tetragonal Ba₂Mg₂P₂O (I4/mmm) | DFT (PBEsol) | lowest optical phonon at the zone centre (negative if imaginary): 74.60 cm⁻¹